| Formula | Symmetry | System | Theory | Result | measured |
|---|---|---|---|---|---|
| YTiO3 | No. 29 | - | r2SCAN+U | compression modulus 119 GPa | YTiO3 (GdFeO3-type perovskite, Pnma): bulk modulus 163 GPa (isothermal, from high-pressure compression) |
| Na2SnGeBr6 | R3 | - | r2SCAN+rVV10 | compression modulus 10 GPa | - |
| (110) BaZn2O3 surface | No. 71 | - | r²SCAN | surface energy σ 0.9 J/m2 | - |
| Ti2Cu2Be15 | No. 166 | - | r2SCAN with the coupling to phonons | electronic heat capacity coefficient γ_el (r2SCAN functional) 13.69 mJ/(mol K²) | - |
| ScHfAs2 | P4/mmm | - | r²SCAN | formation energy from the elements -1.4 eV atom⁻¹ | - |
| ordered Cd0.375Zn0.625Br2 | No. 5 | temperature: 300 | r2SCAN+rVV10 | relative weight of four-phonon processes in the scattering of heat-conducting phonons at 300 K (r2SCAN Boltzmann transport) 18.0 %; κ-weighted median phonon MFP (r2SCAN, BTE, 300 K) 12.2 nm | - |
| CaLa2Si2S2 | R-3m | - | r²SCAN | net spin moment 0.0 Bohr magnetons per atom | - |
| GaAlTe5 | Cm | - | an independent-particle absorption spectrum (r2SCAN+rVV10, shifted to HSE06's gap) | zero-frequency birefringence at the independent-particle level 0.961; variation of the optical absorption onset with polarisation 0.18 eV; long-wavelength refractive index (IPA) 3.43; high-frequency dielectric constant ε_∞ in the independent-particle approximation 11.78; photovoltaic efficiency limit for an absorber thickness of 50 nm 11.4 %; calculated absorption onset offset E_onset − E_g 0.47 eV | - |
| AgCu2TaSe4 | P-42m | - | HSE | calculated smallest direct gap 2.97 eV | - |
| CF-type monocalcium aluminate | - | - | r²SCAN | modulus of rigidity (G) 137 GPa; modulus of elasticity in tension 337 GPa | - |
| TlV3O8 | P21/m | - | HSE | calculated smallest direct gap 2.86 eV | - |
| arsenic(III) sulfide | No. 5 | - | HSE | calculated smallest direct gap 2.23 eV | As2S3 (phase not stated): smallest direct gap 2.8 eV (single crystal, absorption) |